Calculated properties

intermetallic Nb2Co3Cu (No. 40) by HSE12s => N(E) within ~0.4 eV of E_F 0.495 states/eV per atom, spin polarization near the Fermi level 4.28 %, max. atomic spin moment m_s 2.367 μ_B
1T-titanium(IV) telluride (No. 164) by LDA => N(E) within ~0.4 eV of E_F 0.572 states/eV per atom
uranium platinum carbide U2PtC2 (No. 139) by BEEF-vdW => N(E) within ~0.4 eV of E_F 1.603 states/eV per atom, spin polarization near the Fermi level 69.41 %, max. atomic spin moment m_s 1.484 μ_B
magnesium yttrium cobalt carbide MgY2CoC (No. 123), substitutional palladium on the cobalt site (Pd(Co)), dopant: Pd, 16.7% by HSE06 => N(E) within ~0.4 eV of E_F 0.453 states/eV per atom
intermetallic Mg3CdTa2Pd18 (No. 107) by r2SCAN+D3(BJ)-ATM => N(E) within ~0.4 eV of E_F 0.648 states/eV per atom
W3Si5C8 (Pm) by HISS => N(E) within ~0.4 eV of E_F 0.234 states/eV per atom
zirconium germanide Zr5Ge3 (No. 193), substitutional antimony on the germanium site (Sb(Ge)), on 1 of 12 sublattice sites by r2SCAN+D3(BJ)-ATM+SOC => N(E) within ~0.4 eV of E_F 0.520 states/eV per atom
intermetallic MgCu5 (No. 191) by AM05 => N(E) within ~0.4 eV of E_F 0.321 states/eV per atom
Mg3PdAl3Ge2 (P-62m), As substituting for Ge, 8.33% As by LDA => N(E) within ~0.4 eV of E_F 0.231 states/eV per atom
hafnium niobium vanadium carbide Hf2Nb2VC5 (No. 166), neutral carbon vacancy (Vac(C)) (next to 6 Hf), 40 atoms per supercell by HSE06 => N(E) within ~0.4 eV of E_F 0.280 states/eV per atom
Y4BSeS2 (Cmmm) by r²SCAN => N(E) within ~0.4 eV of E_F 0.262 states/eV per atom, isotropic shear modulus μ (Hill approximation) 61.84 GPa, VRH Young's modulus 150.2 GPa, ΔE_mix vs. Cmmm Y4BSe3 and Cmmm Y4BS3 -21.30 meV atom⁻¹, ν_H 0.214, v_L (polycrystal) 5.895 km/s
intermetallic CaRhIrSn2 (No. 129) by LAK => N(E) within ~0.4 eV of E_F 0.484 states/eV per atom
hcp nickel (No. 194), iridium on a lattice site (Ir(Ni)), dopant: Ir, 2.78% by r²SCAN => N(E) within ~0.4 eV of E_F 1.371 states/eV per atom, spin polarization near the Fermi level -76.53 %, net spin magnetic moment per cell 25.14 μ_B, max. atomic spin moment m_s 0.815 μ_B
nickel chromium telluride NiCr2Te4 (No. 141), substitutional germanium on the chromium site (Ge(Cr)), on 1 of 8 sublattice sites by r²SCAN (remark: doubtful) => N(E) within ~0.4 eV of E_F 0.534 states/eV per atom, spin polarization near the Fermi level 33.67 %, net spin magnetic moment per cell 16.34 μ_B, max. atomic spin moment m_s 3.228 μ_B
gold indium antimonide Au4In3Sb (No. 25) by BLYP => N(E) within ~0.4 eV of E_F 0.413 states/eV per atom
YSc3Sb4 (Cmmm), Zr substituting for Sc (site 1 of 2), 1 in 12 by HSE06 => N(E) within ~0.4 eV of E_F 0.153 states/eV per atom
intermetallic YRh2Zn3 (No. 191), substitutional ruthenium on the rhodium site (Ru(Rh)), on 1 of 12 sublattice sites by PBEsol => N(E) within ~0.4 eV of E_F 0.675 states/eV per atom
Sc2Ni2Si (Immm), Ga substituting for Si, 25% Ga by r2SCAN+rVV10 => N(E) within ~0.4 eV of E_F 0.690 states/eV per atom
intermetallic LaY2Ni4Zn2 (No. 12), substitutional titanium on the yttrium site (Ti(Y)), on 1 of 8 sublattice sites by r2SCAN+SOC => N(E) within ~0.4 eV of E_F 0.692 states/eV per atom
yttrium telluride Y5Te (No. 123) by r²SCAN => N(E) within ~0.4 eV of E_F 1.298 states/eV per atom
barium scandium iridium oxide Ba3ScIr2O9 (No. 164), substitutional yttrium on the barium site (Y(Ba)) (site 1 of 2), on 1 of 6 sublattice sites by r²SCAN => N(E) within ~0.4 eV of E_F 0.353 states/eV per atom, spin polarization near the Fermi level -67.54 %, net spin magnetic moment per cell 5 μ_B, max. atomic spin moment m_s 0.921 μ_B
intermetallic Ag2Al (No. 189), neutral aluminum vacancy (V(Al)) (site 1 of 2), 27 atoms per supercell by r²SCAN (remark: doubtful) => N(E) within ~0.4 eV of E_F 0.198 states/eV per atom
vanadium tungsten molybdenum silicide V2WMoSi8 (No. 10), substitutional bismuth on the silicon site (Bi(Si)) (next to 1 Mo, 5 Si, 2 V and 2 W), on 1 of 16 sublattice sites by AM05 => N(E) within ~0.4 eV of E_F 0.307 states/eV per atom
Zn4Pt8Si3Ge (No. 8) by PBEsol => N(E) within ~0.4 eV of E_F 0.337 states/eV per atom, ΔE_mix vs. P21/m Pt2ZnSi and P21/m Pt2ZnGe 1.403 meV atom⁻¹
intermetallic Hf6MnSn2 (No. 189), neutral hafnium vacancy (V(Hf)) (13-fold site), 27 atoms per supercell by HSE06 => N(E) within ~0.4 eV of E_F 0.581 states/eV per atom
Mo3Ag (Cmmm), neutral Ag-on-Mo antisite (8-fold site), 36-atom cell by PBEsol => N(E) within ~0.4 eV of E_F 0.710 states/eV per atom
intermetallic Ba3Zn4Ga2 (No. 12), substitutional cadmium on the zinc site (Cd(Zn)) (next to 2 Ga and 1 Zn), on 1 of 12 sublattice sites by r²SCAN => N(E) within ~0.4 eV of E_F 0.724 states/eV per atom
CaY3Ni8 (Cm) by PBEsol => N(E) within ~0.4 eV of E_F 0.780 states/eV per atom
Pt2Ti2SSe7 (No. 156), neutral sulfur on the selenium site (S(Se)) (site 4 of 7), 36 atoms per supercell by r2SCAN+SOC => N(E) within ~0.4 eV of E_F 0.306 states/eV per atom
NiAs-type aluminum monophosphide (No. 194), substitutional sodium on the aluminum site (Na(Al)), on 1 of 24 sublattice sites by HSEsol (remark: doubtful) => N(E) within ~0.4 eV of E_F 0.196 states/eV per atom
intermetallic HfFe4Al (No. 216), neutral hafnium vacancy (V(Hf)), 24 atoms per supercell by SCAN+rVV10 => N(E) within ~0.4 eV of E_F 0.732 states/eV per atom, spin polarization near the Fermi level -19.25 %, net spin magnetic moment per cell 30.03 μ_B, max. atomic spin moment m_s 2.064 μ_B
barium iron tin oxide Ba3FeSn2O9 (No. 164), neutral barium vacancy (V(Ba)) (site 1 of 2), 30 atoms per supercell by r²SCAN => N(E) within ~0.4 eV of E_F 0.278 states/eV per atom, spin polarization near the Fermi level -9.55 %, net spin magnetic moment per cell 6.69 μ_B, max. atomic spin moment m_s 2.764 μ_B